* trigonal TaWS2Se2 [P3m1], biaxial ε∥ = +3%, (0001) plane: rVV10 volume 21.7 Å³/atom
* orthorhombic Au3Cu [Cmmm]: DFT-PBEsol formation enthalpy 0.01 eV per atom; vs measured: Au3Cu (phase not stated): formation enthalpy = -16.1 kJ/mol (298 K)